Crystal	Case	Method	Remark	Result
gas-phase reaction Ca(OtBu)2 → Ca(OH)(OtBu) + Me2C=CH2	-	PBE0-D3(BJ)	not checked against measurements	single-step barrier height in enthalpy at 298 K 256.2 kJ/mol; entropy of activation at 298 K and 1 bar (one step) 0 J/(mol K)
gaseous WCp(CO)2	name: dicarbonyl(cyclopentadienyl)tungsten	ωB97X-D3(BJ)	a ground state's spin is unsure	shortest center-to-ligand W-C distance 1.993 angstrom; max. central atom-ligand distance d(W-C) 2.389 angstrom; C-W-C bond angle 87 deg; angle between the W–C bond and the W–Cp centroid vector 136 deg
amorphous InGaZnO4 of low density (5.24 g/cm³)	Ga atom (neighbours O at 1.87, 1.90, 1.90, 1.94 and 1.98 Å; nearest metal Ga at 2.69 Å; 4.98 Å from the defect) at an O vacancy holding one H (charge 0; as H on metal; the missing O was bonded to 1 In, 1 Ga and 1 Zn; nearest metals Ga at 1.9 Å, Zn at 2.3 Å, In at 2.3 Å, Zn at 2.7 Å and In at 3.2 Å)	r2SCAN	not checked against measurements; a learned potential made the glass; it may ionize in a larger cell; this method's Ga and In couplings were 30 to 70% too small in two measured radicals; the isotropic part lacks core polarization; this form is never the stable one in HSE06	Ga-69 isotropic HFCC 77.7 MHz; smallest-magnitude principal component of the ⁶⁹Ga HFC tensor 74.7 MHz; ⁶⁹Ga hyperfine coupling Ayy (intermediate-magnitude principal value) 75.2 MHz; largest-magnitude principal value of the ⁶⁹Ga hyperfine tensor 83.3 MHz
aqueous [C2H8AlO8]⁺ (SMILES O=C1[O][Al+:1](<-[OH2])(<-[OH2])(<-[OH2])(<-[OH2:2])[O]C1=O, between its mapped atoms)	before any attack	B3LYP-D4/C-PCM	-	interatomic distance r(Al-O) for the bond to the departing group 1.908 angstrom